DFT results

r2SCAN+rVV10 with HSE06 band edges predicts that KPrS2(0001) with a Ge2Sb2Te5(0001) overlayer (remark: 4f levels left out) has a barrier height for holes going from Ge2Sb2Te5 to KPrS2 of -0.24 eV and a barrier height for electrons going from KPrS2 to Ge2Sb2Te5 of -2.99 eV.

r2SCAN+rVV10 with HSE06 band edges predicts that Sc2O3(110) with a tetragonal HfO2(100) overlayer has a barrier height for holes going from HfO2 to Sc2O3 of -0.05 eV and a barrier height for electrons going from Sc2O3 to HfO2 of 0.57 eV.

r2SCAN+rVV10 with HSE06 band edges gives P-3m1 CaMg2N2(0001) on F-43m CdTe(111)B a barrier height for holes going from CaMg2N2 to CdTe of 0.73 eV and a barrier height for electrons going from CdTe to CaMg2N2 of 2.74 eV.

r2SCAN+rVV10 with HSE06 band edges gives Mg3Sb2(10-11) with a Cu2CdSiSe4(010) overlayer a barrier height for holes going from Cu2CdSiSe4 to Mg3Sb2 of -1.32 eV and a barrier height for electrons going from Mg3Sb2 to Cu2CdSiSe4 of -0.26 eV.

r2SCAN+rVV10 with HSE06 band edges gives P41212 TeO2(110) on P-3m1 HfSe2(0001) a barrier height for holes going from TeO2 to HfSe2 of -0.34 eV and a barrier height for electrons going from HfSe2 to TeO2 of 2.79 eV.

hybrid DFT (HSE06) gives AlP(110) with a GaAs(110) overlayer a barrier height for holes going from GaAs to AlP of 1.09 eV.

r2SCAN+rVV10 with HSE06 band edges predicts that NaMgAs(001) with a SiC(100) [F-43m] overlayer has a barrier height for holes going from SiC to NaMgAs of 0.98 eV and a barrier height for electrons going from NaMgAs to SiC of 1.45 eV.

r2SCAN+rVV10 with HSE06 band edges predicts that LiTa3O8(010) with a Cr2O3(10-11) overlayer has a barrier height for holes going from Cr2O3 to LiTa3O8 of 0.75 eV and a barrier height for electrons going from LiTa3O8 to Cr2O3 of 0.39 eV.

r2SCAN+rVV10 with HSE06 band edges predicts that rhombohedral LaAlO3(0001) with a Ta2O5(100) overlayer has a barrier height for holes going from Ta2O5 to LaAlO3 of 0.97 eV and a barrier height for electrons going from LaAlO3 to Ta2O5 of 0.41 eV.

r2SCAN+rVV10 with HSE06 band edges gives HfS2(0001) with a cubic CdSe(100) overlayer a barrier height for holes going from CdSe to HfS2 of 1.25 eV and a barrier height for electrons going from HfS2 to CdSe of 0.80 eV.

r2SCAN+rVV10 with HSE06 band edges predicts that Sr3V2O8(0001) with a SiO2(101) [P41212] overlayer has a barrier height for holes going from SiO2 to Sr3V2O8 of -0.60 eV and a barrier height for electrons going from Sr3V2O8 to SiO2 of 1.73 eV.

r2SCAN+rVV10 with HSE06 band edges gives InS(010) with a NaLuS2(0001) overlayer a barrier height for holes going from NaLuS2 to InS of 1.58 eV and a barrier height for electrons going from InS to NaLuS2 of 2.94 eV.

r2SCAN+rVV10 with HSE06 band edges gives Lu2Ti2O7(100) with a BaGeF6(10-10) overlayer a barrier height for holes going from BaGeF6 to Lu2Ti2O7 of -3.16 eV and a barrier height for electrons going from Lu2Ti2O7 to BaGeF6 of 1.12 eV.

r2SCAN+rVV10 with HSE06 band edges gives InSb(111)A with a Ga4GeO8(20-1) overlayer a barrier height for holes going from Ga4GeO8 to InSb of -3.27 eV and a barrier height for electrons going from InSb to Ga4GeO8 of 0.89 eV.

hybrid DFT (HSE06) predicts that AgAlTe2(110) with an InGaSb2(100) [zincblende (110)] overlayer, fit 4 (remark: this method missed its lab check) has a barrier height for holes going from InGaSb2 to AgAlTe2 of 0.91 eV and a barrier height for electrons going from AgAlTe2 to InGaSb2 of -0.94 eV.

r2SCAN+rVV10 with HSE06 band edges predicts that Si(110) with an AlAs(110) overlayer, fit 3 (remark: this method missed its lab check) has a barrier height for holes going from AlAs to Si of -0.49 eV and a barrier height for electrons going from Si to AlAs of 0.37 eV.